Y2NiP2 [P63/mmc] was studied in DFT-r2SCAN, where its V/N equals 19.1 Å³/atom.

Within DFT-r2SCAN, Ag1 Pd12 Pt5 [C2/m] is found to have a V/N of 15.1 Å³/atom.

Mn2 Nb1 Zr1 [P4/mmm] was studied in DFT-r2SCAN, where its V/N equals 17.4 Å³/atom.

Within DFT-r2SCAN, Ru1 Sn1 Y1 [P4/nmm] is found to have a V/N of 22.8 Å³/atom.

Ag3 Ba3 Sn8 [C2/m] was studied in DFT-r2SCAN, where its V/N equals 28.7 Å³/atom.

F6 Pu1 Rb1 Tl1 [P-31c] was studied in DFT-r2SCAN, where its V/N equals 20.8 Å³/atom.

Within r2SCAN+rVV10, Cu1 Ga1 Mn1 Te4 [P4_122] is found to have a V/N of 25.6 Å³/atom.

Within r2SCAN+rVV10, UO2(H2PO2)2·H2O [P2_1/c] is found to have a V/N of 11.7 Å³/atom.

Mg1 Pt4 Zn8 [I4/mmm] was studied in DFT-r2SCAN, where its V/N equals 15.7 Å³/atom.

Ca1 Sb1 Sc1 [I4/mmm] was studied in r2SCAN+rVV10, where its V/N equals 27.4 Å³/atom.

Ba1 Co1 N1 [Pnma] was studied in DFT-r2SCAN, where its V/N equals 20.7 Å³/atom.

NiCr3(OH)6Cl2 [R-3m] was studied in r2SCAN+U, where its V/N equals 11.3 Å³/atom.

Within r2SCAN+U, Cl6 Sn1 U1 [P-31c] is found to have a V/N of 30.8 Å³/atom.

Within DFT-r2SCAN, V4Mo5Cr [P4/mmm] is found to have a V/N of 14.1 Å³/atom.

Within DFT-r2SCAN, Bi1 C1 Sc2 [R-3m] is found to have a V/N of 18.9 Å³/atom.

Au2 Ca1 Ge1 Se4 [I222] was studied in r2SCAN+rVV10, where its V/N equals 25.8 Å³/atom.

Within r2SCAN+rVV10, Bi1 Cl8 K1 Zn2 [R-3] is found to have a V/N of 26.3 Å³/atom.

Ag1 O6 V1 W1 [P-31c] was studied in DFT-r2SCAN, where its V/N equals 12.1 Å³/atom.

Within DFT-r2SCAN, La1 Pd1 Rh1 Sn1 [P-6m2] is found to have a V/N of 21.7 Å³/atom.

Co5 Fe12 Y2 [R-3m] was studied in DFT-r2SCAN, where its V/N equals 13.5 Å³/atom.

La6RhIrIn2 [R-3] was studied in DFT-r2SCAN, where its V/N equals 33.3 Å³/atom.

Ca8 Ni1 Zn2 [C2/m] was studied in DFT-r2SCAN, where its V/N equals 33.5 Å³/atom.

Ti4Ir3Pd [Pmma] was studied in DFT-r2SCAN, where its V/N equals 15.0 Å³/atom.

Within DFT-r2SCAN, Ga2 Mg1 Pd2 Sc1 [P-3m1] is found to have a V/N of 16.7 Å³/atom.